We ran r2SCAN on Ga at the fcc Cu Σ5 (310)[001] symmetric tilt GB (one Cu atom replaced by solute per 0.81 nm² of GB, 2.7 Å from the boundary plane) (remark: this method missed its lab check) and found that its solute segregation energy, referenced to a substitutional site in bulk Cu (negative values favour segregation) is -0.05 eV.